## GeIrO3 (space group Pm)
DFT (r2SCAN) results
ΔE_f: -1.29 eV/atom

## Sc3MgPtP5 (space group R3m)
r2SCAN+rVV10 results
ρ: 4.68 g/cm^3
atomization energy per atom: 5.01 eV/atom
D(E_F): 0.129 per eV per atom